{"formula": "YLuAl2O6", "sg": "#164", "xc": "HSE06@PBE", "calculated band gap Eg [eV]": 5.28}
{"formula": "SnWO5", "sg": "Pmn21", "case": "-1% biaxial strain in the (001) plane", "xc": "vdW-DF2", "calculated band gap Eg [eV]": 0.79}